First-principles data

DFT (r2SCAN) gives substitutionally Sb-doped MgZnO2 (Pmc21, 6.25% of Zn sites, 1.3×10²¹ cm⁻³) (ordered alloy host, neutral dopants in a periodic supercell, lattice fixed at undoped r2SCAN values, Cs site, without spin-orbit coupling) (remark: not checked against measurements; another form is close in energy, and other methods may prefer it) a spectral weight kept by the unfolded band (at the Fermi surface) of 64 %, a share of the band on Sb (at the Fermi surface) of 15 % and a share of the band on the replaced atom before doping (at the Fermi surface) of 1.9 %.